Computed values

SrSn₃S₄ in Cm
functional: r²SCAN
volume: 26.2 Å³ per atom